{"compound": "RuOs2Pd4", "space_group": "C2/m, no. 12", "method": "r2SCAN meta-GGA", "mean distance from Os to its 12 nearest neighbours [Å]": 2.714, "mean distance from Ru to its 12 nearest neighbours [Å]": 2.707}